Simulation summary

At the r2SCAN+D3(BJ) level, Ga2AlPAs2 [I-4m2, tetragonal] (-2.4% equibiaxial strain in (100)) shows a directionally averaged hole effective mass (harmonic mean) of 0.231 m_e, a ΔE vs. the undeformed cell of 14.35 meV per atom and an average of the two in-plane principal stresses (tension taken as positive) of -4.432 GPa.